DFT results

formula  space group  case  theory  remark  result
CuAuLi<sub>8</sub>  I4<sub>1</sub>/a, no. 88  +1% (001) biaxial strain  HSE06  -  density of states within about 0.4 eV of the Fermi level 0.325 states/eV per atom
Zr<sub>2</sub>CrWTa<sub>4</sub>C<sub>8</sub>  P-1, no. 2  -  vdW-DF-cx  -  density of states within about 0.4 eV of the Fermi level 0.353 states/eV per atom; spin polarisation near the Fermi level 0.39 %; largest spin moment on one atom 2.000 μB
ordered Hf<sub>0.5</sub>Zr<sub>0.5</sub>CuGa  P-6m2, no. 187  P-6m2 site ordering, fraction of unlike pairs = 75%  HSE06  -  density of states within about 0.4 eV of the Fermi level 0.364 states/eV per atom
ordered Ir<sub>2</sub>Si<sub>0.5</sub>Ge<sub>0.5</sub>  Pmn2<sub>1</sub>, no. 31  +3.6% [100]/[001] shear strain  v2-sregTM  -  density of states within about 0.4 eV of the Fermi level 0.508 states/eV per atom
HfTaTeSSe2  Pm  +2.4% biaxial strain in the (001) plane, other dimensions held  HSE06  -  density of states within about 0.4 eV of the Fermi level 0.392 states/eV per atom
Pd<sub>5</sub>Bi  Cmme, no. 67  -  PBEsol  -  density of states within about 0.4 eV of the Fermi level 0.795 states/eV per atom; shear modulus (Hill average) 41.42 GPa; Young's modulus (Hill average) 114.8 GPa; Poisson's ratio (Hill average) 0.385; longitudinal speed of sound in a polycrystal 4.158 km/s; transverse speed of sound in a polycrystal 1.797 km/s
Hf<sub>2</sub>IrPdSi<sub>2</sub>  Pmn2<sub>1</sub>, no. 31  -  r²SCAN  -  density of states within about 0.4 eV of the Fermi level 0.473 states/eV per atom; energy relative to the P21/c order 8.584 meV/atom
Ba<sub>2</sub>SrY<sub>3</sub>Ag<sub>3</sub>Al<sub>3</sub>  Imm2, no. 44  -  PBEsol  -  density of states within about 0.4 eV of the Fermi level 0.743 states/eV per atom
Bi<sub>2</sub>Ir<sub>2</sub>O<sub>7</sub>  Fd-3m, no. 227  uniaxial strain ε = +0.8% along [111]  PBEsol  -  density of states within about 0.4 eV of the Fermi level 0.342 states/eV per atom; energy relative to the unstrained cell 0.536 meV/atom; uniaxial stress, positive in tension 1.875 GPa
MnFeCo<sub>4</sub>Ga<sub>2</sub>  R3m, no. 160  R3m site ordering, fraction of unlike pairs = 50%  r2SCAN+rVV10  -  density of states within about 0.4 eV of the Fermi level 0.615 states/eV per atom; spin polarisation near the Fermi level -12.41 %; largest spin moment on one atom 3.204 μB
Mg<sub>2</sub>ScNi<sub>9</sub>  R-3m, no. 166  (0001)-plane biaxial strain: +2%, cell clamped out of plane  GAM  -  density of states within about 0.4 eV of the Fermi level 1.079 states/eV per atom; spin polarisation near the Fermi level -46.09 %; largest spin moment on one atom 0.410 μB
NbWMo<sub>2</sub>Te<sub>8</sub>  Pmm2, no. 25  -  rev-vdW-DF2  -  density of states within about 0.4 eV of the Fermi level 0.374 states/eV per atom
Sc3Hf3MnTeSe  P-6  no spin  PBEsol  -  density of states within about 0.4 eV of the Fermi level 0.989 states/eV per atom; energy relative to the ferromagnetic start 13.91 meV per Mn atom
CoPd<sub>7</sub>Pt  Imm2, no. 44  ferromagnetic (001) planes stacked antiferromagnetically  PBEsol  -  density of states within about 0.4 eV of the Fermi level 1.460 states/eV per atom; largest spin moment on one atom 2.163 μB
NiAg<sub>2</sub>Cu<sub>2</sub>Ir<sub>2</sub>  P1, no. 1  Cm site ordering, fraction of unlike pairs = 46%  HSE06  doubtful: the average over energy may be far from the value at the Fermi level itself, and can even change the other way  density of states within about 0.4 eV of the Fermi level 0.544 states/eV per atom
Mo<sub>2</sub>WCo<sub>5</sub>Ni<sub>4</sub>  Pmm2, no. 25  -  r²SCAN  -  density of states within about 0.4 eV of the Fermi level 1.082 states/eV per atom
GeSnC  Imma, no. 74  -  PBEsol  doubtful: the cells may differ in a second way, such as a distortion that only some of them made, so their differences needn't come from the stated change  density of states within about 0.4 eV of the Fermi level 0.272 states/eV per atom
MoAs  Cmcm, no. 63  -  AM05  -  density of states within about 0.4 eV of the Fermi level 0.690 states/eV per atom
orthorhombic ReTa3S6Se2  Imm2  +1.5% biaxial strain in the (010) plane  rVV10  -  density of states within about 0.4 eV of the Fermi level 0.396 states/eV per atom; energy relative to the unstrained cell 6.223 meV/atom; mean in-plane stress, positive in tension 3.246 GPa
W2Ni6SiGe3  I4mm  on the lattice of W2Ru6SiGe3  r²SCAN  -  density of states within about 0.4 eV of the Fermi level 0.606 states/eV per atom
VW<sub>4</sub>Ge<sub>3</sub>  I4/mcm, no. 140  +1.5% (001) biaxial strain  PBEsol  doubtful: the average over energy may be far from the value at the Fermi level itself, and can even change the other way  density of states within about 0.4 eV of the Fermi level 0.540 states/eV per atom
Nb<sub>3</sub>Ru<sub>6</sub>AlAg<sub>2</sub>  Immm, no. 71  -  r2SCAN+rVV10  doubtful: the average over energy may be far from the value at the Fermi level itself, and can even change the other way  density of states within about 0.4 eV of the Fermi level 0.822 states/eV per atom
Co<sub>3</sub>Ni<sub>8</sub>  C2/m, no. 12  -  SOGGA  -  density of states within about 0.4 eV of the Fermi level 1.276 states/eV per atom; spin polarisation near the Fermi level -68.63 %; largest spin moment on one atom 1.709 μB
PdNi<sub>5</sub>  C2/m, no. 12  non-spin-polarized  PBEsol  -  density of states within about 0.4 eV of the Fermi level 2.320 states/eV per atom; energy relative to the ferromagnetic start 58.00 meV per Ni atom